Q: What does LAK on r2SCAN geometries give for an O atom (neighbours Ga at 1.86 Å (which has 4 O), In at 2.07 Å (4 O), In at 2.08 Å (5 O); 1.92 Å from the defect) at an O vacancy (charge +1; the missing O was bonded to 4 In; nearest metals In at 2.2 Å, In at 2.3 Å, In at 2.3 Å, Ga at 3.3 Å and Ga at 3.6 Å) in amorphous In-Ga oxide (In:Ga = 1:2) (remark: a learned potential made the glass; it may ionize in a larger cell; this form is never the stable one in HSE06)?
A: The s-projected atomic spin population (PAW sphere) is 0.012 electrons and the p-orbital spin population in the atom's PAW sphere is 0.044 electrons.

Task: estimate the scalar-relativistic r2SCAN result for an isolated pair of neutral Nb and Cd atoms (lowest electronic state found, spin-unrestricted).
Answer: excess of α over β electrons at an interatomic distance of 0.3 Å 5, excess of α over β electrons at an interatomic distance of 0.35 Å 5, excess of α over β electrons at an interatomic distance of 0.4 Å 1, excess of α over β electrons at an interatomic distance of 0.45 Å 3, excess of α over β electrons at an interatomic distance of 0.5 Å 5 and excess of α over β electrons at an interatomic distance of 0.6 Å 3

Task: estimate the r2SCAN+rVV10 result for layered hexagonal (held flat) AlN (clamped to the wurtzite phase's (0001) plane at -2% biaxial strain) (remark: not checked against measurements).
Answer: film energy relative to the wurtzite-type film 609.6 meV per formula unit

Task: estimate the scalar-relativistic r2SCAN result for the cobalt–silver neutral-atom pair in isolation (lowest electronic state found, head-on collision, vs. center-of-mass energy) (remark: not checked against measurements; r2SCAN's free Co atom has a configuration that isn't the lowest in CCSD(T)).
Answer: r_min at 1 eV 1.852 angstrom, r_min at 3 eV 1.747 angstrom, r_min at 10 eV 1.558 angstrom, r_min at 30 eV 1.329 angstrom and r_min at 100 eV 1.061 angstrom

Task: estimate the PBE0-D3(BJ)//ωB97X-D3(BJ) result for gaseous MoO(OMe) (name: methoxooxomolybdenum) (remark: the doublet is spin-contaminated, so the true gap may differ much).
Answer: ΔE_elec (doublet − quartet) 0.60 eV

Q: What does r2SCAN-D4/SMD//B3LYP-D4 with 12 explicit outer waters give for the aqueous equilibrium [Zn(H2O)6]²⁺ + C4H4NO2⁻ ⇌ [Zn(C4H4NO2)(H2O)5]⁺ + H2O (ligand, in any protonation state: succinimidate) (remark: the same calculation in ωB97M-V/SMD missed its lab check; the method's mean absolute error on like measurements is 1.9 log units; a structure keeps a stray imaginary mode)?
A: The binding constant expressed as log10 K at 25 °C is 4.9.

Task: estimate the r2SCAN molecular dynamics result for one impact of a neutral 5 eV Cl atom on monolayer of MoS2 (incident along the normal, on a line that passes 1.44 Å from S at the top and 1.89 Å from S at the top, slab at 0 K, depths below the host's highest atom, negative above it) (remark: one trajectory, not a mean).
Answer: kinetic energy of the substrate at t = 1.3 fs 0.00 eV, kinetic energy of the substrate at t = 13 fs 0.00 eV, kinetic energy of the substrate at t = 24.5 fs 0.01 eV, kinetic energy of the substrate at t = 36.6 fs 0.05 eV, kinetic energy of the substrate at t = 51 fs 0.81 eV and kinetic energy of the substrate at t = 65.5 fs 1.17 eV

Task: estimate the PBE0-D3(BJ)//ωB97X-D3(BJ) result for the exchange reaction TiF4(g) + SiH2I2(g) → TiF3I(g) + SiH2FI(g) (remark: not checked against measurements).
Answer: enthalpy of reaction at 298 K -6.8 kJ/mol

Q: What does HSE06 on r2SCAN geometries give for an In atom (bonded to 5 O; 2.97 Å from the defect) at interstitial H (charge -1; as H on metal; nearest metals Zn at 1.6 Å, Zn at 1.7 Å, In at 3.0 Å, Zn at 3.3 Å and In at 3.4 Å) in amorphous In-Zn oxide (In:Zn = 2:1) (remark: such values missed their lab check, which had only other elements; a learned potential made the glass; usually not the lowest form at this charge)?
A: The ¹¹⁵In quadrupolar coupling constant C_Q is -247 MHz.

Task: estimate the r²SCAN result for polar orthorhombic (Pca21) HfO2 with Y on 12.5% of the cation sites and compensating vacancies on 3.12% of the O sites, with the dopants filling adjacent cation planes in turn, normal to the polar phase's a axis (stress-free, Hf28Y4O62 cell, lowest unconstrained path found for polarization reversal in 32 formula units) (remark: not checked against measurements).
Answer: energy barrier for polarization reversal 43.9 meV per formula unit

Task: estimate the ωB97M-V/SMD//B3LYP-D4 with 12 explicit outer waters and a learned potential's vibrations result for the aqueous conversion of [HfF2(OH)3(H2O)]⁻ (octahedral, singlet) to [HfF2(OH)3(H2O)2]⁻ (pentagonal bipyramidal, singlet) (mass-balanced with liquid-phase water) (remark: not checked against measurements; unsure by about 10 kJ/mol).
Answer: ΔG° at 25 °C 30.0 kJ/mol

Task: estimate the LAK on r2SCAN geometries result for a Ga atom (bonded to 5 O; 3.65 Å from the defect) at interstitial H (charge +1; as a hydroxyl; nearest metals Ga at 2.5 Å, Zn at 2.6 Å, In at 2.7 Å, Zn at 2.8 Å and In at 3.0 Å) in amorphous In-Ga-Zn-O (In:Ga:Zn = 2:1:1) (remark: such values missed their lab check; a learned potential made the glass; includes a lasting rearrangement of the glass).
Answer: ⁷¹Ga C_Q 20.9 MHz